DFT results

WCSe (Pmn21) was studied in PBE+D3(BJ), where its lattice constant a equals 3.166 Å, its lattice constant c equals 4.530 Å, its density equals 10.05 g/cm³, its mean distance to the nearest neighbour equals 2.025 Å and its mean spacing of the layers equals 6.330 Å.
The point defect Bi_i× in Sc2BiFeO6 (R3) (40-atom cell, from the pure elements) was studied in PBE (remark: doubtful), where its defect formation energy equals 3.76 eV.